{"formula": "Ge-doped BP (F-43m, 6.25% of B sites substituted, 2.7×10²¹ cm⁻³)", "case": "neutral dopants arranged periodically, fixed undoped r2SCAN cell, without spin-orbit interaction", "xc": "r2SCAN", "remark": "the same calculation in HSE06 missed its lab check; the Fermi level is uncertain", "Fermi level above the valence band edge [eV]": 1.712}
{"formula": "α-Ga2O3 (R-3c) with 1.56 % of the Ga atoms substituted by Si, i.e. 6.5×10²⁰ Si per cm³", "case": "neutral dopants arranged periodically, fixed undoped r2SCAN cell, without spin-orbit interaction", "xc": "TASK on r2SCAN geometries", "remark": "the same calculation in HSE06 missed its lab check", "Fermi level above the valence band edge [eV]": 5.356, "optical effective mass of the electrons [m_e]": 0.389, "unscreened plasma energy [eV]": 1.52}
{"formula": "InN:Se (P63mc, [Se] = 2.0×10²¹ cm⁻³, 6.25% of N sites)", "case": "neutral dopants arranged periodically, fixed undoped r2SCAN cell, without spin-orbit interaction", "xc": "r2SCAN", "remark": "the same calculation in HSE06 missed its lab check", "Fermi level above the valence band edge [eV]": 2.090, "rise of the absorption edge [eV]": 2.289, "optical effective mass of the electrons [m_e]": 0.580, "unscreened plasma energy [eV]": 2.18}
{"formula": "heavily doped GaSb (F-43m) with 3.12% substitution of Sb by Se ([Se] = 5.5×10²⁰ cm⁻³)", "case": "ordered neutral dopants, r2SCAN+rVV10 lattice parameters of the pristine host, spin-orbit coupling neglected", "xc": "r2SCAN", "remark": "the same calculation in HSE06 missed its lab check; the Fermi level is uncertain; the sampled k-points may miss some valleys", "Fermi level above the valence band edge [eV]": 0.923, "rise of the absorption edge [eV]": 0.466}
{"formula": "rutile GeO2 (P42/mnm) doped with F on 1.04% of the O sites (7.5×10²⁰ cm⁻³)", "case": "neutral dopants arranged periodically, fixed undoped r2SCAN cell, without spin-orbit interaction", "xc": "LAK on r2SCAN geometries", "remark": "the same calculation in HSE06 missed its lab check", "Fermi level above the valence band edge [eV]": 3.689, "rise of the absorption edge [eV]": 0.970, "optical effective mass of the electrons [m_e]": 0.417, "unscreened plasma energy [eV]": 1.57}
{"formula": "Sn-doped BAs (F-43m, 6.25% of B sites substituted, 2.3×10²¹ cm⁻³)", "case": "neutral dopants arranged periodically, fixed undoped r2SCAN cell, without spin-orbit interaction", "xc": "r2SCAN", "remark": "the same calculation in HSE06 missed its lab check; the Fermi level is uncertain", "Fermi level above the valence band edge [eV]": 1.584}
{"formula": "MgZnO2 (Pmc21) with W on 3.12% of the Mg sites (6.6×10²⁰ cm⁻³)", "case": "ordered alloy, periodic array of neutral dopants, at the undoped r2SCAN lattice, site symmetry m, no spin-orbit coupling", "xc": "TASK on r2SCAN geometries", "remark": "the same calculation in HSE06 missed its lab check; another form is close in energy, and other methods may prefer it", "Fermi level above the valence band edge [eV]": 4.371, "rise of the absorption edge [eV]": 0.592, "optical effective mass of the electrons [m_e]": 0.504, "unscreened plasma energy [eV]": 1.35}
{"formula": "MgZnO2 (Pmc21) with Nb on 6.25% of the Mg sites (1.3×10²¹ cm⁻³)", "case": "ordered alloy, periodic array of neutral dopants, at the undoped r2SCAN lattice, no spin-orbit coupling", "xc": "r2SCAN", "remark": "the same calculation in HSE06 missed its lab check", "Fermi level above the valence band edge [eV]": 3.724, "rise of the absorption edge [eV]": 1.074, "optical effective mass of the electrons [m_e]": 0.515, "unscreened plasma energy [eV]": 1.88}